Calculated properties

| formula | system | theory | remark | result |
|---|---|---|---|---|
| adsorbed CH3CH2I → adsorbed CH3CHI + adsorbed H on Ru(0001) bearing 1.9 adsorbed chd per nm² | 1.59 nm² cell, chd: 1,3-cyclohexadiene | optB88-vdW//rev-vdW-DF2 | the same calculation in rev-vdW-DF2 missed its lab check on clean surfaces' barriers; an adsorbed state may be short-lived; only an estimate, as no saddle converged; further bonds break past the saddle; the top lies below the separated reactants or products | ETS − E(separately adsorbed products) -0.88 eV |
| the reaction Si2H6* → 2 SiH3* on Mo(110) precovered with 2.3 (Cp) per nm² | 1.75 nm² cell | RPBE//rev-vdW-DF2 | the path may rise further; only an estimate, as no saddle converged | ETS − E(separately adsorbed products) 3.64 eV |
| elementary step SiH2Cl2* → SiHCl2* + H* on the Cl-precovered (8.8 per nm²) Si-terminated RhSi(011) surface of MnP type, axes b < a < c | 1.58 nm² cell | rev-vdW-DF2 | this method missed its lab check on clean surfaces' barriers; the layer rearranges into a higher form than its reference, and a lower one may exist; an adsorbed state may be short-lived | ETS − E(separately adsorbed products) 1.21 eV |
| reaction SiH4* → SiH3* + H* on Ni/Si-terminated NiSi(111) precovered with 1.9 (EtCp) per nm² | 1.54 nm² cell | rev-vdW-DF2 | this method missed its lab check on clean surfaces' barriers; the saddle has no imaginary mode on a rigid slab | ETS − E(separately adsorbed products) 1.36 eV; transition-state energy relative to the gas-phase reactant -0.11 eV |
| the reaction SiH2I2* → SiHI2* + H* on Si-terminated IrSi(011) (axes b < a < c) precovered with 5.1 F per nm² | 1.57 nm² cell | optB88-vdW//rev-vdW-DF2 | the same calculation in rev-vdW-DF2 missed its lab check on clean surfaces' barriers; the saddle is mainly another motion than the bond's breaking | ETS − E(separately adsorbed products) 1.60 eV |
| Si2H6* + F* → SiH3SiH2* + HF* on Ir(211) (12.8 F/nm² precoverage) | 1.09 nm² cell | optB88-vdW//rev-vdW-DF2 | the same calculation in rev-vdW-DF2 missed its lab check on clean surfaces' barriers; the layer rearranges into a higher form than its reference, and a lower one may exist; an adsorbed state may be short-lived; an adsorbate has partly split; an earlier saddle may be higher; the top lies below the separated reactants or products | ETS − E(separately adsorbed products) 1.04 eV |
| dissociation of TaF5* into TaF4* and F* on the Si-terminated TaSi2(10-12) surface precovered with 15.7 Si atoms/nm² | 1.53 nm² cell | optB88-vdW//rev-vdW-DF2 | the same calculation in rev-vdW-DF2 missed its lab check on clean surfaces' barriers; the surface itself rearranges; the layer rearranges into a lower form than its reference; the layer has a lower arrangement that the search missed; the layer is metastable; the top lies below the separated reactants or products | ETS − E(separately adsorbed products) -0.02 eV |
| the reaction SiH2Cl2* → SiH2Cl* + Cl* on Co/Si-terminated CoSi(100) precovered with 1.9 (EtCp) per nm² | 1.56 nm² cell | RPBE//rev-vdW-DF2 | the barrier may be too high, as the path starts above the reactants' lowest state | ETS − E(separately adsorbed products) 0.71 eV; transition-state energy relative to the gas-phase reactant -0.03 eV |
| reaction SiH3Cl* → SiH2Cl* + H* on Ru/Si-terminated CsCl-type RuSi(110) with 6.2 CO per nm² preadsorbed | 0.97 nm² cell | RPBE//rev-vdW-DF2 | - | ETS − E(separately adsorbed products) 0.93 eV; transition-state energy relative to the gas-phase reactant 0.79 eV; transition-state energy relative to that on the clean surface, both referenced to the gas phase 1.33 eV |
| reaction H2* → 2 H* on Cl-precovered (8.0 nm⁻²), Si-terminated tetragonal WSi2(112) | 1.24 nm² cell | RPBE//rev-vdW-DF2 | the surface itself rearranges; the layer rearranges into a lower form than its reference; the layer has a lower arrangement that the search missed; may include a further rebuilding of the surface; the products may have a lower form, or attract; the saddle is mainly another motion than the bond's breaking | ETS − E(separately adsorbed products) 0.43 eV |
| dissociation of CH3CH(CH2)CH3* into CH3C(CH2)CH3* and H* on the Al-terminated Al3Ta(110) surface precovered with 17.2 Al atoms/nm² | 1.4 nm² cell | r2SCAN+rVV10//rev-vdW-DF2 | the same calculation in rev-vdW-DF2 missed its lab check on clean surfaces' barriers | ETS − E(separately adsorbed products) 0.76 eV |
| elementary step Si2H6* → SiH3SiH2* + H* on the Si termination of tetragonal MoSi2(112) at 5.6 nm⁻² I precoverage | 1.24 nm² cell | r2SCAN+rVV10//rev-vdW-DF2 | the same calculation in rev-vdW-DF2 missed its lab check on clean surfaces' barriers; the surface itself rearranges; the layer rearranges into a higher form than its reference, and a lower one may exist; the barrier may be far too high, as the path may not begin at the reactant's lowest pose; the search may have missed a lower arrangement of the layer | ETS − E(separately adsorbed products) 1.01 eV |
| reaction Si2H6* → 2 SiH3* on Ni-terminated δ-Ni2Si(100) (axes b < a < c) precovered with 2.9 CH2CHCH2 per nm² | 1.05 nm² cell | RPBE//rev-vdW-DF2 | the layer rearranges into a higher form than its reference, and a lower one may exist; only an estimate, as no saddle converged | ETS − E(separately adsorbed products) 1.13 eV; transition-state energy relative to the gas-phase reactant 0.29 eV |
| reaction SiH2Cl2* → SiHCl2* + H* on Si-terminated CoSi2(111) precovered with 2.7 Me-amd per nm² | 1.49 nm² cell, Me-amd: N,N'-dimethylacetamidinate | r2SCAN+rVV10//rev-vdW-DF2 | the same calculation in rev-vdW-DF2 missed its lab check on clean surfaces' barriers; the layer rearranges into a lower form than its reference; the layer has a lower arrangement that the search missed | ETS − E(separately adsorbed products) 1.04 eV |
| SiH3CH3* → CH3* + SiH3* step on Si-terminated NbSi2(10-12) already holding 7.8 CH3O* per nm² | 1.53 nm² cell | optB88-vdW//rev-vdW-DF2 | the same calculation in rev-vdW-DF2 missed its lab check on clean surfaces' barriers; the surface itself rearranges; the layer rearranges into a higher form than its reference, and a lower one may exist; only an estimate, as no saddle converged | ETS − E(separately adsorbed products) 1.48 eV; transition-state energy relative to the gas-phase reactant 2.12 eV |
| bond scission step Al(CH3)2Cl* → Al(CH3)2* + Cl* on the Al/Co-terminated (110) facet of CoAl decorated with Al adatoms at 14.3 nm⁻² | 0.91 nm² cell | optB88-vdW//rev-vdW-DF2 | the same calculation in rev-vdW-DF2 missed its lab check on clean surfaces' barriers; an adsorbed state may be short-lived; further bonds break past the saddle | ETS − E(separately adsorbed products) 0.07 eV |
| Si3H8* scission to SiH3SiH2SiH2* + H* on Si-terminated PtSi (011) (axis convention b < a < c) precovered by 5.1 F nm⁻² | 1.58 nm² cell | optB88-vdW//rev-vdW-DF2 | the same calculation in rev-vdW-DF2 missed its lab check on clean surfaces' barriers | ETS − E(separately adsorbed products) 0.35 eV |
| AlH(CH3)2* → Al(CH3)2* + H* on the Al-terminated RuAl(100) surface with 6.5 CH3/nm² preadsorbed | 1.07 nm² cell | RPBE//rev-vdW-DF2 | the layer rearranges into a higher form than its reference, and a lower one may exist; an adsorbed state may be short-lived; the barrier may be too high, as the path starts above the reactants' lowest state | ETS − E(separately adsorbed products) 1.02 eV |
| reaction Si2H6* → 2 SiH3* on Rh(111) precovered with 2.5 Me-amd per nm² | 1.57 nm² cell, Me-amd: N,N'-dimethylacetamidinate | optB88-vdW//rev-vdW-DF2 | the same calculation in rev-vdW-DF2 missed its lab check on clean surfaces' barriers; a bond is so stretched that an adsorbate may be little more than its pieces; the path may rise further; only an estimate, as no saddle converged; further bonds break past the saddle | ETS − E(separately adsorbed products) 4.03 eV |
| dissociation of MoBr3* into MoBr2* and Br* on the Si-terminated Mo3Si(110) surface precovered with 17.7 Si atoms/nm² | 1.35 nm² cell | rev-vdW-DF2 | this method missed its lab check on clean surfaces' barriers; the surface itself rearranges; the search may have missed a lower arrangement of the layer | ETS − E(separately adsorbed products) 0.46 eV; transition-state energy relative to that on the clean surface, both referenced to the gas phase 0.22 eV |
| the reaction SiH3CH3* → CH3* + SiH3* on Si-terminated C54-TiSi2(111) precovered with 4.4 CH3CH(CH3)O per nm² | 1.36 nm² cell | rev-vdW-DF2 | this method missed its lab check on clean surfaces' barriers; the surface itself rearranges; the layer rearranges into a higher form than its reference, and a lower one may exist; an adsorbed state may be short-lived; the layer has a lower arrangement that the search missed; counts from the reactant's rearranged layer; the top may be too high, as its layer is in a higher form than the reactant's; the search may have missed a lower arrangement of the layer | ETS − E(separately adsorbed products) 1.06 eV |